{"compound": "bare Ni(111)", "system": "ordered monolayer of the phosphonic acid C11H23O3P (R-PO(OH)2 → RPO3H* + ½ H2, R = undec-10-enyl), 3.21 molecules per nm², 1 per cell", "method": "optB88-vdW on rev-vdW-DF2 geometries", "remark": "not checked against measurements; noisy by about 0.05 eV", "work function Φ of the uncoated substrate [eV]": 5.39}
{"compound": "bare Mo(110) surface", "system": "band of the in-plane vibration of H bonded to three Mo (mixed with the up-and-down vibration of H bonded to three Mo; the higher in wavenumber of 2 such; one mode per cell) at the reacting site after the step SiHMe3 → SiMe3* + H*, computational cell 1.1 nm² in area", "method": "r2SCAN+rVV10", "remark": "the product may have lower forms", "participation of the named motion in the band [%]": 63}